Computed values

(010) Ge2 Nb1 Si2 W1 surface (Amm2), 4.7 Å film
functional: PBEsol
density of electronic states g(E) within roughly 0.2 eV on either side of the Fermi level: 0.956 states/eV per atom

(100) Ni3 Pd1 surface (Pmmn), 8.3 Å film
functional: PBEsol
density of electronic states g(E) within roughly 0.2 eV on either side of the Fermi level: 1.963 states/eV per atom
spin polarisation in the vicinity of the Fermi level: -80.71 %
maximum spin magnetic moment on a single atom: 0.740 μ_B

S1 Sc1, film, in (110) orientation,, about 9 Å thick, with In for the outermost Sc
functional: rVV10
density of electronic states g(E) within roughly 0.2 eV on either side of the Fermi level: 0.356 states/eV per atom

Ir2 Ni1, film, in (0001) orientation,, about 13 Å thick ({111} on the underlying cubic axes), with Ru for the outermost Ir
functional: RPBE
remark: doubtful
density of electronic states g(E) within roughly 0.2 eV on either side of the Fermi level: 1.584 states/eV per atom
maximum spin magnetic moment on a single atom: 0.000 μ_B

(111) fcc Ni surface, 12.2 Å film
functional: WC
density of electronic states g(E) within roughly 0.2 eV on either side of the Fermi level: 1.797 states/eV per atom
spin polarisation in the vicinity of the Fermi level: -80.37 %
maximum spin magnetic moment on a single atom: 0.720 μ_B

S1 Se3 Sn1 Ti1 (Pm)
functional: LDA
density of electronic states g(E) within roughly 0.2 eV on either side of the Fermi level: 0.301 states/eV per atom

(100) Co1 Ge1 Ni1 Si1 surface (P2₁), 9.0 Å film
functional: r2SCAN
density of electronic states g(E) within roughly 0.2 eV on either side of the Fermi level: 0.512 states/eV per atom

(001) F4 K2 Pd1 surface (I4/mmm), 6.4 Å film
functional: PBEsol
remark: doubtful
density of electronic states g(E) within roughly 0.2 eV on either side of the Fermi level: 0.225 states/eV per atom

(001) FeB-type TiSi surface, 7.4 Å film
functional: PBE
density of electronic states g(E) within roughly 0.2 eV on either side of the Fermi level: 1.030 states/eV per atom

(010) Ge1 Ni1 Pt1 Si1 surface (Pmc2₁), 6.0 Å film
functional: PBEsol
density of electronic states g(E) within roughly 0.2 eV on either side of the Fermi level: 0.626 states/eV per atom

(0001) C40 TaSi₂ surface, 11.0 Å film
functional: PBEsol
density of electronic states g(E) within roughly 0.2 eV on either side of the Fermi level: 0.736 states/eV per atom

Ag1 Th2, film, in (101) orientation,, about 9 Å thick
functional: PBEsol
density of electronic states g(E) within roughly 0.2 eV on either side of the Fermi level: 1.359 states/eV per atom

(11-20) As1 Co1 Cu1 Sb1 surface (P3m1), 5.7 Å film
functional: PBEsol
density of electronic states g(E) within roughly 0.2 eV on either side of the Fermi level: 0.766 states/eV per atom

CoNiSi4 (R-3m), (11-20) surface, 3.8 Å film
functional: WC
density of electronic states g(E) within roughly 0.2 eV on either side of the Fermi level: 0.487 states/eV per atom

As2 Br2 Ti1 Zr1 (P2/m), freestanding sheet, 2 layers
functional: optB86b-vdW
remark: doubtful: the k-mesh, or the interpolation on it, may be too coarse
density of electronic states g(E) within roughly 0.2 eV on either side of the Fermi level: 0.367 states/eV per atom

(110) Pb1 Zn1 surface (Pm-3m), 15.5 Å film
functional: PBE
density of electronic states g(E) within roughly 0.2 eV on either side of the Fermi level: 0.498 states/eV per atom

(110) bcc Ta surface, 13.9 Å film
functional: LDA (VWN)
density of electronic states g(E) within roughly 0.2 eV on either side of the Fermi level: 1.323 states/eV per atom

(100) MnP-type NiGe surface, 13.5 Å film
functional: PBE+rVV10L
density of electronic states g(E) within roughly 0.2 eV on either side of the Fermi level: 0.481 states/eV per atom

Ge1 P1 Te2 Ti1 (R3m), freestanding sheet, 1 layer
functional: PBE+D3(BJ)
density of electronic states g(E) within roughly 0.2 eV on either side of the Fermi level: 0.449 states/eV per atom

P1 Sn1 Sr1, film, in (100) orientation,, about 9 Å thick (on the ordered crystal's own axes)
functional: PBE+D3(BJ)
density of electronic states g(E) within roughly 0.2 eV on either side of the Fermi level: 0.332 states/eV per atom

Cu, film, in (001) orientation,, about 14 Å thick, with Pd for the outermost Cu
functional: WC
density of electronic states g(E) within roughly 0.2 eV on either side of the Fermi level: 0.460 states/eV per atom

(100) Ga2 Ta3 surface (P4/mbm), 3.4 Å film
functional: PBEsol
density of electronic states g(E) within roughly 0.2 eV on either side of the Fermi level: 0.988 states/eV per atom

(100) Co1 Ni1 Si2 Zr1 surface (I-4m2), 3.7 Å film
functional: PBEsol
density of electronic states g(E) within roughly 0.2 eV on either side of the Fermi level: 0.676 states/eV per atom
maximum spin magnetic moment on a single atom: 0.000 μ_B

(110) Ir1 Ru1 surface (P4/mmm), 9.6 Å film
functional: PBEsol
density of electronic states g(E) within roughly 0.2 eV on either side of the Fermi level: 1.318 states/eV per atom

Au2 Bi1 In1 (P-6m2)
functional: PBE
density of electronic states g(E) within roughly 0.2 eV on either side of the Fermi level: 0.347 states/eV per atom
average band velocity magnitude at EF: 10.32 10⁵ m/s

(101) As2 Ca1 Co2 surface (I4/mmm), 11.2 Å film
functional: r2SCAN
density of electronic states g(E) within roughly 0.2 eV on either side of the Fermi level: 0.605 states/eV per atom
spin polarisation in the vicinity of the Fermi level: 0.49 %
maximum spin magnetic moment on a single atom: 1.168 μ_B

(0001) Ag2 In3 surface (P-3m1), 11.7 Å film
functional: r²SCAN+D4
remark: doubtful
density of electronic states g(E) within roughly 0.2 eV on either side of the Fermi level: 0.485 states/eV per atom

(100) Ge1 Mo1 Si1 surface (Pmn2₁), 8.4 Å film
functional: LDA
density of electronic states g(E) within roughly 0.2 eV on either side of the Fermi level: 0.345 states/eV per atom

(100) Ge1 Sb1 Zr1 surface (P4/nmm), 5.7 Å film
functional: PBEsol
remark: doubtful
density of electronic states g(E) within roughly 0.2 eV on either side of the Fermi level: 0.696 states/eV per atom

(001) B20 NiSi surface, 6.7 Å film
functional: PBE
density of electronic states g(E) within roughly 0.2 eV on either side of the Fermi level: 0.372 states/eV per atom

(11-20) Ag1 Au2 Sn1 surface (P-6m2), 4.2 Å film
functional: optB88-vdW
density of electronic states g(E) within roughly 0.2 eV on either side of the Fermi level: 0.480 states/eV per atom

(001) Ge3 Nb1 Si3 Ta2 surface (C2), 20.0 Å film
functional: PBEsol
density of electronic states g(E) within roughly 0.2 eV on either side of the Fermi level: 0.502 states/eV per atom